Computed values

## α-quartz germanium oxide, hydrogen-hafnium pair (Hᵢ–Hf_Ge), charge +1, C1 symmetry, atom: the defect's H, with 1 O as neighbours
r2SCAN results
H...O separation to the closest acceptor toward which the O-H bond is directed: 1.62 angstrom
O···O separation in the O–H···O contact with the nearest acceptor that the bond faces: 2.62 angstrom
O-H···O angle to the nearest acceptor that the O-H bond points toward: 170 °